Computed values

With r²SCAN, we obtain for Cd$_{2}$Se$_{3}$TeZn$_{2}$ (space group Cm) an E$_{form}$ of -0.73 eV per atom.

Calculations on W3NbRh2 (space group Fmm2) with HSE yield an average volume per atom of 15.8 Å3/atom.